First-principles data

## cesium silver lead bromide Cs₂AgPbBr₆ (space group I4/m, tetragonal)
PBEsol results
compression modulus: 27 GPa

## TiZr4In (space group P2/m)
PET-OMat-S (machine-learned potential) results
compression modulus: 82 GPa

## Fe₂CoPt₃ intermetallic (space group P4/mmm, tetragonal)
PBEsol results
compression modulus: 243 GPa

## Ba₄GeTeI₂ (space group P2/m, monoclinic)
r2SCAN results
compression modulus: 22 GPa